r2SCAN+U run on Ba3Ti4O9 (C2), (001) surface, ending in Ti over 3 O finished: surface energy σ = 0.89 J/m^2